{"compound": "Ru2PrB2", "space_group": "Fddd, No. 70", "method": "r2SCAN", "remark": "4f moments left out", "magnetization M [μB/atom]": 0.00}
{"compound": "W8AgCa5Ba2O32", "space_group": "P1, No. 1", "method": "r²SCAN+U+rVV10", "remark": "the magnetic order is undecided", "magnetization M [μB/atom]": 0.02}
{"compound": "Ir2Sr", "space_group": "P63/mmc, No. 194", "method": "r2SCAN", "magnetization M [μB/atom]": 0.00}
{"compound": "MoCa2H6", "space_group": "Fm-3m, No. 225", "method": "r2SCAN", "magnetization M [μB/atom]": 0.22}